DFT results

gas-phase reaction Co(MeCp)(chd) + NH3 → Co(NH2)(chd) + MeCpH, chd: 1,3-cyclohexadiene; transition-state theory on ωB97M(2)//PBE0-D3(BJ) (remark: not checked against measurements; the saddle lies below the separated products; far from the other functionals; a ground state's spin is unsure; the products need a change of spin; the barrier from the reactants' complex may be much higher); log10 of the rate per molecule in s⁻¹ at a co-reactant partial pressure of 100 Pa and 200 °C -30.4; log10 of the rate per molecule in s⁻¹ at a co-reactant partial pressure of 100 Pa and 300 °C -23.4; log10 of the rate per molecule in s⁻¹ at a co-reactant partial pressure of 100 Pa and 400 °C -19.4
Si(100)-2×1:H, with a single H on every dimer atom, reaction Mo(PhEt)2 → Mo(PhEt)* + PhEt (with further changes of bonds; Mo(PhEt)2 = bis(ethylbenzene)molybdenum), surface cell area 1.18 nm², p = 10 Pa; transition-state theory on optB88-vdW//r2SCAN+rVV10 (remark: r2SCAN+rVV10 missed its lab check on sticking probabilities; a lower path may exist; a structure isn't fully relaxed; an electron probably moves on adsorption; crowded by its periodic images; from a constrained structure, not a true saddle; other bonds change too; with estimated vibrations); base-10 logarithm of the per-site net rate in s⁻¹ at 150 °C, assuming no competing reactions -12.6; base-10 logarithm of the per-site net rate in s⁻¹ at 250 °C, assuming no competing reactions -10.5; base-10 logarithm of the per-site net rate in s⁻¹ at 350 °C, assuming no competing reactions -9.0; base-10 logarithm of the per-site net rate in s⁻¹ at 450 °C, assuming no competing reactions -8.0
amorphous InGaZnO4 of low density (4.75 g/cm³), O atom (neighbours Zn at 1.89 Å (which has 3 O), In at 2.10 Å (4 O), In at 2.13 Å (5 O); 2.67 Å from the defect) at an O vacancy holding two H (charge +1; as H2; the missing O was bonded to 2 In, 1 Ga and 1 Zn; nearest metals Zn at 2.2 Å, Ga at 2.3 Å, In at 2.6 Å, In at 2.6 Å and Ga at 3.2 Å); r²SCAN (remark: a learned potential made the glass; this form is never the stable one in HSE06); site-projected s spin magnetisation (PAW sphere) 0.007 electrons; np↑ − np↓ within the atomic PAW sphere 0.057 electrons
bare Mo(110) surface, ordered monolayer of the phosphonic acid C18H39O3P (R-PO(OH)2 → RPO3H* + ½ H2, R = octadecyl), 3.58 molecules/nm², 1 per cell; rev-vdW-DF2 (remark: this kind of calculation missed its lab check; such changes were mostly too negative); work-function modification Δϕ due to the coating -1.86 eV
gaseous tBuSH, name: tert-butanethiol; PBE0-D3(BJ)//ωB97X-D3(BJ) (remark: not checked against measurements; the ion is at best metastable); adiabatic electron affinity (AEA) with the anion as a loose complex of fragments -0.44 eV; vertical detachment energy of the anion (weakly bound fragments) 2.42 eV
γ-TiAl(110) slab with one Ge-for-Al substitution in the top atomic layer of its Al-terminated surface, reference cell for Miller indices: 4 atoms; BEEF-vdW on rescaled rev-vdW-DF2 geometries (remark: the same calculation in rev-vdW-DF2 missed its lab check on pure metals); substitution energy of Ge for Al relative to bulk Ge and bulk Al -0.58 eV; segregation energy relative to the equivalent site 5.5 Å below the surface (negative if this site is favored) -0.44 eV
single iridium adatom on copper (110) subjected to 3% in-plane biaxial compression; r2SCAN+rVV10 (remark: this method missed its lab check on metal adatoms; the adatom is metastable, as it's lower once it enters or rearranges the surface; the adatom is partly embedded, or the surface buckles under it); adsorption energy relative to the free atom (negative = bound) -5.893 eV
amorphous In-Ga-Zn oxide (In:Ga:Zn = 5:1:3), O atom (bonded to 2 In and 1 Zn; 3.17 Å from the defect) at interstitial H (charge -1; as a hydroxyl; nearest metals Zn at 2.7 Å, In at 2.8 Å, In at 2.8 Å, In at 2.8 Å and Zn at 2.9 Å); LAK on r2SCAN geometries (remark: such values missed their lab check; a learned potential made the glass; it may ionize in a larger cell; metals trap two of the electrons, and in HSE06 such forms are almost never as stable as charge +1; includes a lasting rearrangement of the glass); ¹⁷O quadrupolar coupling constant C_Q 3.97 MHz
a free-standing (112) film of 16 cation layers cut from tetragonal (P42/nmc) Hf0.5Zr0.5O2, indexed on a 3.6 × 3.6 × 5.2 Å cell, Hf and Zr in alternate planes, bare; r2SCAN+rVV10 (remark: not checked against measurements; it may have no barrier to the lower form; only metastable; the k-mesh can miss a band edge); ionization energy averaged over both surfaces 6.53 eV; χ (mean of both faces) 2.42 eV; calculated band gap (counting any surface states) 4.10 eV
AlMe3 adsorbed on α-quartz SiO2(0001) with 9.7 geminal silanols per nm², molecularly adsorbed at 0.70 per nm²; HSE06-D3//r2SCAN+rVV10 (remark: the same calculation in r2SCAN+rVV10 missed its lab check); adsorption energy relative to half a TMA dimer in the gas phase -0.48 eV
4H-SiC, Zn_Si defect, 4H polytype, charge +1, spin 3/2, on the hexagonal site of Si, about C3v symmetry, nucleus: C with 4 Si at 1.88 to 1.90 Å, 2.95 Å from the atom with the most spin, mean of 3 alike; r2SCAN on HSE06 geometries (remark: in a test radical the isotropic part was over 25% off the all-electron value); ¹³C isotropic hyperfine parameter a_iso 3.65 MHz; b(¹³C) (where A∥ = a + 2b) 1.66 MHz
the gas-phase reaction Si(nBu)Cl3 → SiHCl3 + C4H8, C4H8: 1-butene; PBE0-D3(BJ); absolute wavenumber of the transition state's imaginary normal mode 305 cm-1; C···H separation in the TS structure for the bond undergoing scission 2.000 angstrom; Si···C separation in the TS structure for the bond undergoing scission 2.076 angstrom; Si-H distance of the forming bond at the TS 1.524 angstrom
amorphous oxide of In and Zn in the atomic ratio 1:5, O atom (bonded to 1 In and 3 Zn at 1.94 to 2.19 Å), quenched structure 2, no defects; LAK on r2SCAN geometries (remark: such values missed their lab check; a learned potential made the glass); ¹⁷O quadrupolar coupling constant C_Q -3.05 MHz
the gas-phase dissociative ionization e⁻ + GaCl2(SMe) → GaCl(SMe)⁺ + Cl + 2 e⁻; CCSD(T)//ωB97X-D3(BJ) (remark: not checked against measurements); thermochemical threshold Eth(0 K) 11.64 eV
clean NiSi(010) (Pnma setting, b the shortest axis), surface Ni atom (bonded to 4 Si, and to Cl of the adsorbate; 0.1 Å above the adsorbate-free surface's top heavy atom) beside reacted SiCl4 (split into Cl3Si (on Ni and Si) and Cl (on Si)), 0.89 nm⁻² coverage; r2SCAN on r2SCAN+rVV10 geometries (remark: the thin slab distorts; the surface is metastable, as it has a lower form; other products may be lower); Q_Bader of Ni (ground state) -0.37 e; Bader atomic charge q(Ni) in the core-hole final state, hole charge counted 0.02 e
TiO2 glass, reaction Ti-O + H2O → Ti-OH + H-O of one molecule with one Ti-O bond, local geometry of one bond selected for a low transition state: length 1.88 Å, Ti–O–Ti angles involving it 101° and 127°, 5 O nearest neighbours at the attacked Ti, 3 Ti at the leaving O; PBE0-D3(BJ) on r2SCAN+rVV10 geometries (remark: a learned potential made the glass; the attacked bond doesn't fully break); calculated zone-center band gap of the transition-state supercell 5.00 eV; calculated Γ-point band gap of the product supercell 5.00 eV